First-principles data

At the PET-MAD-S 1.6 (machine-learned potential) level, Na3AsP2H18 (P-3m1) (+1.5% biaxial strain in the (10-10) plane) shows an atomic volume of 9.3 Å³/atom.